## monoclinic LuScLa2O6 [#6], +0.5% strain applied along the [001] axis
CHGNet 0.3.0 (machine-learned potential) results
average volume per atom: 15 Å^3/atom